DFT results

Q: What does rev-vdW-DF2 give for the reaction RhCl3* → RhCl2* + Cl* on Si-terminated MnP-type RhSi(011) (axes b < a < c) precovered with 7.6 CH3 per nm² (cell cross-section 1.58 nm^2) (remark: the layer rearranges into a higher form than its reference, and a lower one may exist; the search may have missed a lower arrangement of the layer)?
A: The Rh-Cl distance in the transition state (breaking bond) is 2.93 Å, the magnitude of the transition state's imaginary frequency (rigid slab) is 51 cm-1, the net Bader charge on the adsorbate in the transition state is -1.40 e and the zero-point correction to the forward barrier is -0.01 eV.